DFT-r2SCAN predicts that NpZrB4 (P6/mmm) has a density of 9.38 g/cm³, an energy above competing phases of 6 meV/atom, a cohesive energy of 6.60 eV/atom and a states at Fermi level of 0.41 per eV per atom.

r²SCAN+U predicts that CoMn2F6 (P-1, #2) has a density of 4.16 g/cm³ and an energy above competing phases of 49 meV/atom.

DFT-r2SCAN predicts that FeCoPt2 (P4/mmm, #123) has a density of 15.38 g/cm³, an energy above competing phases of 54 meV/atom, a cohesive energy of 5.43 eV/atom and a states at Fermi level of 0.65 per eV per atom.

DFT-r2SCAN gives La2Ni3Si5 (Ibam, #72) a density of 6.07 g/cm³, an energy above competing phases of -5 meV/atom, a cohesive energy of 5.28 eV/atom and a states at Fermi level of 0.30 per eV per atom.

DFT-PBE gives In2HfF6 (P-3m1, #164) a density of 3.88 g/cm³, an energy above competing phases of -55 meV/atom and a cohesive energy of 4.87 eV/atom.

DFT-r2SCAN predicts that chalcopyrite-ordered Ga2SbAs has a density of 5.44 g/cm³, an energy above competing phases of 17 meV/atom and a cohesive energy of 3.10 eV/atom.

DFT-r2SCAN predicts that Rb3Pt4In3 (Cmmm, #65) has a density of 8.08 g/cm³, an energy above competing phases of 58 meV/atom, a cohesive energy of 3.57 eV/atom and a states at Fermi level of 0.28 per eV per atom.

DFT-r2SCAN gives KCaLaF6 (P-6, #174) a density of 4.29 g/cm³, an energy above competing phases of 26 meV/atom and a cohesive energy of 5.42 eV/atom.

DFT-r2SCAN predicts that Gd2LuFeO6 (P21/c) has a density of 8.43 g/cm³, an energy above competing phases of 63 meV/atom and a cohesive energy of 6.62 eV/atom.

DFT-r2SCAN gives YMnAl (Amm2, #38) a density of 4.71 g/cm³, an energy above competing phases of 24 meV/atom, a cohesive energy of 4.01 eV/atom and a states at Fermi level of 0.62 per eV per atom.

DFT-r2SCAN predicts that Cu3O4 (I41/amd, #141) has a density of 6.16 g/cm³, an energy above competing phases of 53 meV/atom, a cohesive energy of 3.91 eV/atom and a states at Fermi level of 0.13 per eV per atom.

r²SCAN+U predicts that Tl2NiF4 (I4/mmm, #139) has a density of 7.83 g/cm³.